Computed values

Compound  Space group  System  Functional  Remark  Lowest zone-center optical phonon frequency (negative if imaginary) [cm-1]
orthorhombic K2LiAs  Cmcm, #63  -  GGA-PBEsol  -  69.48
monoclinic Ba4Sn2Bi5  P2/m, #10  -  PET-OMat-S (machine-learned potential)  -  18.96
Fe3Co3Cu4  P3m1  -  EAM (force field)  -  29.81
monoclinic Sc2GaAlN4  Cm, #8  -  PET-OMAD-S+D3(BJ) (machine-learned potential)  -  152.7
tetragonal NiMo5Ir2  P-4m2, #115  -  SevenNet-l3i5 (machine-learned potential)  -  -30.33
tetragonal Fe3ZnCd2  P4/mmm, #123  -  GGA-PBEsol  -  75.92
tetragonal V4NO  I4_1md, #109  -  PET-OMat-S (machine-learned potential)  -  163.4
orthorhombic SrBrCl  Cmmm, #65  -  rev-vdW-DF2  -  -26.23
monoclinic HfSnPt2S8  C2/m, #12  -  PET-OMat-S (machine-learned potential)  -  -53.74
trigonal CoAg2Cu3  P3m1, #156  -  MACE-MPA-0 (machine-learned potential)  -  41.00
rhombohedral Zr5N4  R-3m, #166  -  PET-MAD-S 1.6 (machine-learned potential)  -  76.54
cubic HfCu4Cd  F-43m, #216  -  GGA-PBEsol  -  111.5
rhombohedral Pb4CdS3Se2  R3m, #160  -  SevenNet-l3i5 (machine-learned potential)  -  25.83
L10 FeNi  P4/mmm  -  EAM (force field)  -  376.2
tetragonal V8FeCoZn2  I4/mmm, #139  -  r²SCAN  doubtful  80.70
ZrScAg8  C2/m  -  r²SCAN  -  40.26
NiCrF5  C2/c  -  MACE-MPA-0 (machine-learned potential)  -  17.51
cubic Ca2ScAsO6  Fm-3m, #225  -  SevenNet-0 (machine-learned potential)  -  -188.0
VRuFeIn  F-43m  -  HSE12s  -  192.3
orthorhombic VMnCoNi  Pmmm, #47  -  r²SCAN  doubtful: it relaxed to a cell whose proportions differ from the given one's by over 8%  195.7
trigonal Ba2ZnO3  P-3m1, #164  -  DFT-LDA  -  -56.15
hexagonal MoO3  P6/mmm, #191  -  GGA-PBEsol  -  -360.1
anti-CdCl2-type Cs2O  R-3m  +3% biaxial strain in the (0001) plane, other dimensions held  r2SCAN+D3(BJ)  -  52.18
tetragonal TaNbSe  P4mm, #99  -  rVV10  -  47.67